amorphous SiO2 with 4.1 OH per nm², dimethylbis(methylcyclopentadienyl)hafnium adsorbed on a full inhibitor layer of bis(dimethylamino)dimethylsilane (bound by SiMe2(NMe2)2 + H* → SiC4H12N* + C2H7N; 2.1 per nm²), less one molecule per cell,, 1.45 nm² cell, gas at 10 Pa by transition-state theory on rev-vdW-DF2//r2SCAN+rVV10 (remark: not checked against measurements; one patch of a glass that a learned potential made; the reference layer relaxed to a lower form; the slab has a lower form; with estimated vibrations) -> log10(equilibrium coverage) of the molecularly adsorbed species at 250 °C, as a fraction of sites and with reactions neglected -7.7